According to r2SCAN+rVV10, rocksalt MgO with 1 Mg replaced by Be in a supercell of 16 formula units (epitaxial (001) film fully strained on VN, monoclinic Cm phase) (remark: not checked against measurements) has a strain energy relative to the stress-free cell of 14.4 meV per formula unit, a mean in-plane stress (positive if tensile) of -6.9 GPa and an imposed biaxial strain (positive if tensile) of -1.91 %. According to PBEsol, rutile-structured TiO₂ (Imma-symmetry film with -0.5% equibiaxial strain in the (110) plane) (remark: not checked against measurements; its symmetry isn't settled) has a strain energy relative to the stress-free cell of 2.6 meV per formula unit and a mean in-plane stress (positive if tensile) of -2.8 GPa. At the r2SCAN+rVV10 level, SrTiO₃ with the perovskite structure ((001) film at +3% biaxial strain, space group Ima2) (remark: not checked against measurements) shows a strain energy relative to the stress-free cell of 72.8 meV per formula unit and a mean in-plane stress (positive if tensile) of 5.9 GPa. At the PBEsol level, CaHfO₃ with the perovskite structure ((111) film, +2% epitaxial strain, P21/c structure) (remark: not checked against measurements) shows a strain energy relative to the stress-free cell of 34.3 meV per formula unit and a mean in-plane stress (positive if tensile) of 4.4 GPa. According to LDA, RP-structured Sr₃Ti₂O₇ ((001) film at -3% biaxial strain, space group Ccce) (remark: not checked against measurements) has a strain energy relative to the stress-free cell of 260.4 meV per formula unit and a mean in-plane stress (positive if tensile) of -8.8 GPa. At the LDA level, rutile-structured TiO₂ ((101)-oriented film, in-plane lattice parameters fixed to those of MoO₂, space group P1) (remark: not checked against measurements) shows a strain energy relative to the stress-free cell of 109.3 meV per formula unit, a mean in-plane stress (positive if tensile) of 11.7 GPa, a strain imposed on the film's plane through the basal lattice constant (positive if tensile) of 5.77 % and a strain imposed on the film's plane through lattice constant c (positive if tensile) of -5.52 %. At the r2SCAN+rVV10 level, SrZrO₃ with the perovskite structure (coherent (001) layer, biaxial misfit strain um = +3%, Pnma phase) (remark: not checked against measurements) shows a strain energy relative to the stress-free cell of 117.7 meV per formula unit and a mean in-plane stress (positive if tensile) of 9.0 GPa. According to PBEsol, RP-structured Sr₄Ti₃O₁₀ ((001) film at +1% biaxial strain, space group Fmm2) (remark: not checked against measurements; its symmetry isn't settled) has a strain energy relative to the stress-free cell of 35.8 meV per formula unit and a mean in-plane stress (positive if tensile) of 2.5 GPa. At the r2SCAN+rVV10 level, rutile TiO2 with 1 Al for Ti and 1 Ta for Ti in 8 formula units (lowest arrangement found, (101) film clamped to the lattice of RuO2, space group P1) (remark: not checked against measurements; for one orientation of the dopants) shows a strain energy relative to the stress-free cell of 14.2 meV per formula unit, a mean in-plane stress (positive if tensile) of -4.9 GPa, a strain imposed on the film's plane through the basal lattice constant (positive if tensile) of -2.50 % and a strain imposed on the film's plane through lattice constant c (positive if tensile) of 5.04 %. At the r2SCAN+rVV10 level, BaSnO₃ with the perovskite structure ((110) film at 0% biaxial strain, space group Pm-3m) (remark: not checked against measurements) shows a strain energy relative to the stress-free cell of 0.1 meV per formula unit and a mean in-plane stress (positive if tensile) of 0.0 GPa. At the LDA level, SrTiO₃ with the perovskite structure ((001) film clamped to the lattice of BaSnO3, space group Ima2) (remark: not checked against measurements) shows a strain energy relative to the stress-free cell of 263.8 meV per formula unit, a mean in-plane stress (positive if tensile) of 9.8 GPa and an imposed biaxial strain (positive if tensile) of 6.00 %. At the r2SCAN+rVV10 level, rutile-structured TiO₂ ((101)-oriented film strained by 25% of its lattice mismatch with RuO₂, P21/c phase) (remark: not checked against measurements) shows a strain energy relative to the stress-free cell of 1.0 meV per formula unit, a mean in-plane stress (positive if tensile) of -1.3 GPa, a strain imposed on the film's plane through the basal lattice constant (positive if tensile) of -0.64 % and a strain imposed on the film's plane through lattice constant c (positive if tensile) of 1.32 %. According to LDA, CaZrO₃ with the perovskite structure ((001) film, -2% epitaxial strain, P21/m structure) (remark: not checked against measurements) has a strain energy relative to the stress-free cell of 51.6 meV per formula unit and a mean in-plane stress (positive if tensile) of -6.8 GPa. According to r2SCAN+rVV10, Hf-alloyed SrTiO₃ perovskite with 1 Hf on the Ti sublattice per 4 formula units (P1 film in (110) orientation, strained -2% along both in-plane directions) (remark: not checked against measurements; for one orientation of the dopants) has a strain energy relative to the stress-free cell of 63.8 meV per formula unit and a mean in-plane stress (positive if tensile) of -7.3 GPa. At the r2SCAN+rVV10 level, Ca-alloyed SrTiO₃ perovskite with 4 Ca on the Sr sublattice per 8 formula units (one quasi-random cell, (110) film at 0% biaxial strain, space group Pm) (remark: not checked against measurements; the perovskite cell's tilts and polarity may come from its cation order; for one orientation of the dopants) shows a strain energy relative to the stress-free cell of 2.1 meV per formula unit. At the r2SCAN+rVV10 level, rutile-phase TiO₂ containing 2 Al in place of Ti and 1 vacant O site per 16 formula units (lowest arrangement found, (110) film at -2% biaxial strain, space group Fmm2) (remark: not checked against measurements; the rutile cell can't hold a distortion that may lower it; for one orientation of the dopants) shows a strain energy relative to the stress-free cell of 42.5 meV per formula unit and a mean in-plane stress (positive if tensile) of -11.2 GPa. At the r2SCAN+rVV10 level, rutile-phase TiO₂ containing 2 Al in place of Ti and 1 vacant O site per 8 formula units (lowest arrangement found, (110) film strained 50% of the way to the lattice of SnO2, space group P1) (remark: not checked against measurements) shows a strain energy relative to the stress-free cell of 93.1 meV per formula unit, a mean in-plane stress (positive if tensile) of 12.7 GPa, a strain imposed on the film's plane through the basal lattice constant (positive if tensile) of 2.35 % and a strain imposed on the film's plane through lattice constant c (positive if tensile) of 4.19 %. At the r2SCAN+rVV10 level, BaTiO₃ with the perovskite structure ((001) film at +1% biaxial strain, space group Amm2) (remark: not checked against measurements) shows a strain energy relative to the stress-free cell of 4.1 meV per formula unit and a mean in-plane stress (positive if tensile) of 0.9 GPa. According to PBEsol, La/Al co-doped SrTiO₃ perovskite (1 La replacing Sr and 1 Al replacing Ti per 4 f.u.) (lowest arrangement found, (110) film at -2% biaxial strain, space group Pm) (remark: not checked against measurements; for one orientation of the dopants; its symmetry isn't settled) has a strain energy relative to the stress-free cell of 62.5 meV per formula unit and a mean in-plane stress (positive if tensile) of -7.7 GPa. At the r2SCAN+rVV10 level, rutile TiO₂ with 1 Ti replaced by Si in a supercell of 8 formula units ((101)-oriented film, in-plane lattice parameters fixed to those of SnO₂, space group P1) (remark: not checked against measurements) shows a strain energy relative to the stress-free cell of 132.2 meV per formula unit, a mean in-plane stress (positive if tensile) of 10.4 GPa, a strain imposed on the film's plane through the basal lattice constant (positive if tensile) of 4.58 % and a strain imposed on the film's plane through lattice constant c (positive if tensile) of 9.58 %. According to LDA, rutile TiO2 with 1 Sn for Ti in 8 formula units ((110) film at -2% biaxial strain, space group C2/m) (remark: not checked against measurements) has a strain energy relative to the stress-free cell of 47.9 meV per formula unit and a mean in-plane stress (positive if tensile) of -12.8 GPa. According to LDA, Ba-alloyed SrTiO₃ perovskite with 1 Ba on the Sr sublattice per 4 formula units (coherent (001) film in the Pm phase at +3% in-plane strain) (remark: not checked against measurements; for one orientation of the dopants) has a strain energy relative to the stress-free cell of 77.7 meV per formula unit and a mean in-plane stress (positive if tensile) of 6.3 GPa. At the PBEsol level, a rutile TiO₂ supercell (8 formula units) with 1 Al and 1 Ta substituting for Ti atoms ((001) film, biaxial strain ε = 0%, minimum-energy configuration among those sampled, Cm space group) (remark: not checked against measurements) shows a strain energy relative to the stress-free cell of 0.0 meV per formula unit and a mean in-plane stress (positive if tensile) of 0.0 GPa. According to LDA, rutile TiO2 with 2 Al for Ti and 1 O vacancy in 16 formula units (lowest arrangement found, (101) film strained 50% of the way to the lattice of SnO2, space group P1) (remark: not checked against measurements; the rutile cell can't hold a distortion that may lower it; for one orientation of the dopants) has a strain energy relative to the stress-free cell of 39.1 meV per formula unit, a mean in-plane stress (positive if tensile) of 7.6 GPa, a strain imposed on the film's plane through the basal lattice constant (positive if tensile) of 2.08 % and a strain imposed on the film's plane through lattice constant c (positive if tensile) of 4.80 %. At the r2SCAN+rVV10 level, rutile-phase TiO₂ containing 2 Y in place of Ti and 1 vacant O site per 8 formula units (lowest-energy arrangement considered, (110) film with in-plane lattice parameters fixed to those of MoO₂, SG P1) (remark: not checked against measurements; the rutile cell is partly reconstructed; functionals give different space groups; for one orientation of the dopants) shows a strain energy relative to the stress-free cell of 216.9 meV per formula unit, a mean in-plane stress (positive if tensile) of -0.3 GPa, a strain imposed on the film's plane through the basal lattice constant (positive if tensile) of 2.34 % and a strain imposed on the film's plane through lattice constant c (positive if tensile) of -11.35 %. According to LDA, rutile TiO2 with 1 Ge for Ti in 8 formula units ((110) film at -2% biaxial strain, space group C2/m) (remark: not checked against measurements; for one orientation of the dopants) has a strain energy relative to the stress-free cell of 48.0 meV per formula unit and a mean in-plane stress (positive if tensile) of -13.2 GPa. At the r2SCAN+rVV10 level, Al-doped anatase TiO₂ with 2 Al substituting for Ti and 1 oxygen vacancy per 8 formula units (lowest arrangement found, (101) film at -2% biaxial strain, space group P-1) (remark: not checked against measurements; the anatase cell is partly reconstructed; functionals give different space groups; for one orientation of the dopants) shows a strain energy relative to the stress-free cell of 12.6 meV per formula unit and a mean in-plane stress (positive if tensile) of 0.6 GPa. At the PBEsol level, anatase-type TiO₂ ((001)-oriented film strained by 50% of its lattice mismatch with LaNiO₃, I41/amd phase) (remark: not checked against measurements) shows a strain energy relative to the stress-free cell of 0.7 meV per formula unit, a mean in-plane stress (positive if tensile) of 1.0 GPa and an imposed biaxial strain (positive if tensile) of 0.34 %. At the r2SCAN+rVV10 level, perovskite SrSnO3 ((001) film at -3% biaxial strain, space group I4/mcm) (remark: not checked against measurements) shows a strain energy relative to the stress-free cell of 91.0 meV per formula unit and a mean in-plane stress (positive if tensile) of -6.8 GPa. According to r2SCAN+rVV10, LaAlO₃ with the perovskite structure ((001) film, -2% epitaxial strain, I4/mcm structure) (remark: not checked against measurements) has a strain energy relative to the stress-free cell of 47.7 meV per formula unit and a mean in-plane stress (positive if tensile) of -7.9 GPa. At the LDA level, rutile TiO₂ with 1 Ti replaced by Si in a supercell of 8 formula units (P1 film in (110) orientation, strained +2% along both in-plane directions) (remark: not checked against measurements; for one orientation of the dopants) shows a strain energy relative to the stress-free cell of 41.9 meV per formula unit and a mean in-plane stress (positive if tensile) of 9.8 GPa. According to PBEsol, rutile TiO₂ with 1 Ti replaced by Sn in a supercell of 8 formula units ((101)-oriented film, in-plane lattice parameters fixed to those of RuO₂, space group P1) (remark: not checked against measurements; for one orientation of the dopants) has a strain energy relative to the stress-free cell of 34.4 meV per formula unit, a mean in-plane stress (positive if tensile) of -7.8 GPa, a strain imposed on the film's plane through the basal lattice constant (positive if tensile) of -3.39 % and a strain imposed on the film's plane through lattice constant c (positive if tensile) of 4.03 %.